DFT results

Compound, System, Functional, Remark, Reaction energy of the ligand's uptake [eV]
fluorinated m-HfO2(-111) with 18.3 F/nm², "reaction Hf(N2H4)* + N2H4(g) → Hf(N2H4)2* at a top Hf atom (originally bonded to 6 F; already out on the surface, 6.3 Å from its lattice site), rebuilt surface, 1.31 nm² simulation cell", HSE06-D3(BJ)//r²SCAN+rVV10, "not checked against measurements; the surface has many rebuilt forms, and lower ones may exist; the surface is metastable, as it has a lower form", -1.79
GaF3(01-12) with one added GaF3 unit, "reaction GaI2* + F* + HI(g) → GaI3* + HF(g) at the added Ga atom (originally bonded to 6 F), 2.01 nm² cell", ωB97M-V//r²SCAN+rVV10, not checked against measurements; a state may be metastable, 0.04
GaN(0001) with three Cl for every four top Ga atoms, "reaction Ga* + Cl* + H(Me2amd)(g) → Ga(Me2amd)* + HCl(g) (Me2amd = N,N'-dimethylacetamidinate) at a top Ga atom (originally bonded to 3 N and 2 Cl), in-plane supercell area: 1.05 nm2", rev-vdW-DF2//r²SCAN+rVV10, not checked against measurements; the polar slab has an unscreened field, 0.42
α-AlF3(01-12) decorated with a single added AlF3 unit, "reaction Al(CH3COO)* + F* + CH3COOH(g) → Al(CH3COO)2* + HF(g) at the added Al atom (originally bonded to 5 F), in-plane supercell area: 1.92 nm2", RPBE//r²SCAN+rVV10, not checked against measurements; a state may be metastable, -0.28
ScF3(100) (6-fold coordinated site), "reaction Sc* + F* + SiI4(g) → ScI* + SiFI3(g) at a top Sc atom (originally bonded to 6 F), in-plane supercell area: 1.62 nm2", ωB97M-V//r²SCAN+rVV10, not checked against measurements, -0.62